NdPd2Ge (space group Pnma)
functional: DFT-r2SCAN
ΔH_f: -0.91 eV/atom

SnPdPr (space group Pnma)
functional: DFT-r2SCAN
ΔH_f: -0.95 eV/atom

TaBe2 (space group Fd-3m)
functional: DFT-r2SCAN
ΔH_f: -0.22 eV/atom

CdCa2As2 (space group Cm)
functional: r2SCAN+rVV10
ΔH_f: -1.12 eV/atom

RuV20Si4C7 (space group Cmm2)
functional: DFT-r2SCAN
ΔH_f: -0.47 eV/atom

orthorhombic TiY2O5 (space group Pnma)
functional: PBE0
ΔH_f: -3.62 eV/atom

Be3Ni5 (space group Cmmm)
functional: DFT-r2SCAN
ΔH_f: -0.28 eV/atom

GaNaP (space group C2/m)
functional: DFT-HSE06
ΔH_f: -0.46 eV/atom

Ti3GeO8 (space group Immm)
functional: DFT-HSE06
ΔH_f: -2.79 eV/atom

InBiO4 (space group P2/c)
functional: r2SCAN+rVV10
ΔH_f: -1.36 eV/atom

corundum-type Ta2Mg4O9 (space group P-3c1)
functional: r2SCAN+rVV10
ΔH_f: -3.14 eV/atom

Ag4Cu3 (space group I4/mmm)
functional: DFT-r2SCAN
ΔH_f: 0.05 eV/atom

PtSc2Ge (space group Fm-3m)
functional: DFT-r2SCAN
ΔH_f: -0.98 eV/atom

Hg3CaSe4 (space group P-43m)
functional: r2SCAN+rVV10
ΔH_f: -0.64 eV/atom

Cu2ScTe3 (space group C2/m)
functional: DFT-r2SCAN
ΔH_f: -0.64 eV/atom

Pb4GeTeS4 (space group R3m)
functional: r2SCAN+rVV10
ΔH_f: -0.52 eV/atom

AsTe (space group Fm-3m)
functional: r2SCANh
ΔH_f: 0.20 eV/atom

YCuGa (space group Pnma)
functional: DFT-r2SCAN
ΔH_f: -0.58 eV/atom

HfSi26C27 (space group F-43m)
functional: r2SCANh
ΔH_f: -0.28 eV/atom

ZrO2 (zirconia) (space group P6222), spin-restricted
functional: DFT-r2SCAN
ΔH_f: -3.34 eV/atom
experimental value: ZrO2 (phase not stated): formation enthalpy -1098 kJ/mol (298.15 K)

Ti4MgN5 (space group Immm)
functional: DFT-r2SCAN
ΔH_f: -1.81 eV/atom

BaWTeO5F2 (space group P21/c)
functional: DFT-r2SCAN
ΔH_f: -2.52 eV/atom

Rh3Fe4Zn4MgO16 (space group C2/m)
functional: DFT-HSE06
ΔH_f: -1.53 eV/atom

Pt2CuS4 (space group P2/m)
functional: DFT-HSE06
ΔH_f: -0.45 eV/atom